In8Ag8SbTe7S7At (space group No. 1) by HSEsol → heat of formation -0.4 eV atom⁻¹
Al2GaRbAs2Te2 (space group No. 119) by HSE06+D3 → heat of formation -0.7 eV atom⁻¹
CrLu2O6 (space group No. 7) by DFT-r2SCAN → heat of formation -3.0 eV atom⁻¹
Ni4Hg2Ga3 (space group I4/mmm) by DFT-r2SCAN → heat of formation -0.2 eV atom⁻¹
MgHfF6 (space group Fm-3m) by DFT-r2SCAN → heat of formation -4.0 eV atom⁻¹
TlAu6Cu18Te (space group No. 63) by DFT-r2SCAN → heat of formation 0.0 eV atom⁻¹
V2O5 (space group No. 85) by r2SCAN+U → heat of formation -2.3 eV atom⁻¹; vs observed: V2O5 (Pmmn): formation enthalpy -370.6 kcal/mol (298.15 K)
Sc7GaAs8O32 (space group No. 121) by DFT-r2SCAN → heat of formation -2.3 eV atom⁻¹
NbTl3S4 (space group No. 43) by r2SCAN+rVV10 → heat of formation -0.8 eV atom⁻¹
Zr2LaN3 (space group No. 164) by DFT-r2SCAN → heat of formation -1.8 eV atom⁻¹
Sr2Sn (space group P-62m) by r2SCAN+rVV10 → heat of formation -0.7 eV atom⁻¹
VTcO3 (space group R32) by r2SCAN+U → heat of formation -2.0 eV atom⁻¹
In2Si2O7 (space group P21/c) by DFT-r2SCAN → heat of formation -2.5 eV atom⁻¹
SnCd12Hg5Se6S12 (space group No. 8) by r2SCAN+rVV10 → heat of formation -0.6 eV atom⁻¹
Sn4Ni20CsTe8 (space group No. 65) by r2SCAN+rVV10 → heat of formation -0.2 eV atom⁻¹
LaMnTi2O6 (space group Pmc21) by DFT-r2SCAN → heat of formation -3.1 eV atom⁻¹
Hf6Y5La2N15 (space group No. 8) by DFT-r2SCAN → heat of formation -1.9 eV atom⁻¹
AuBi7K24Cl48 (space group No. 2) by HSEsol → heat of formation -1.7 eV atom⁻¹
MoO3 (space group No. 176) by r2SCAN+U+rVV10 → heat of formation -1.8 eV atom⁻¹; vs observed: MoO3 (molybdite, Pnma): formation enthalpy -745.2 kJ/mol (298 K)
Al7BN8 (space group No. 8) by r2SCAN+rVV10 → heat of formation -1.5 eV atom⁻¹
NiFeYSi2 (space group No. 119) by DFT-r2SCAN → heat of formation -0.7 eV atom⁻¹
Ta8Ag9O24 (space group No. 148) by DFT-r2SCAN → heat of formation -2.1 eV atom⁻¹
InCaGe2Te4 (space group No. 166) by DFT-r2SCAN → heat of formation -0.5 eV atom⁻¹
V12Cu5O30 (space group No. 12) by DFT-r2SCAN → heat of formation -2.2 eV atom⁻¹